Calculated properties

a free-standing (110) slab of tetragonal (P42/nmc) HfO2 with 6 cation layers (indexed on a 3.6 × 3.6 × 5.2 Å cell, with 2 HCl taken up on each face per 26 Å² cell) was studied in PBEsol on r2SCAN+rVV10 geometries (remark: not checked against measurements; it may have no barrier to the lower form; sensitive to the arrangement of H; only metastable), where its absolute electrostatic potential energy difference between the vacuum regions on either side of the slab equals 0.01 eV.

Within PBEsol on r2SCAN+rVV10 geometries, a vacuum-separated Hf0.5Zr0.5O2 (-101) slab containing 8 cation layers and constructed from the monoclinic structure (space group P21/c) (Hf and Zr in alternate planes, with 1 NH3 taken up on each face per 35 Å² cell) (remark: not checked against measurements; sensitive to the arrangement of H) is found to have an absolute electrostatic potential energy difference between the vacuum regions on either side of the slab of 0.00 eV.

a vacuum-separated ZrO2 (111) slab containing 5 cation layers and constructed from the monoclinic structure (space group P21/c) (with 1 HF taken up on each face per 49 Å² cell) was studied in LDA on r2SCAN+rVV10 geometries (remark: not checked against measurements; sensitive to the arrangement of H), where its absolute electrostatic potential energy difference between the vacuum regions on either side of the slab equals 0.00 eV.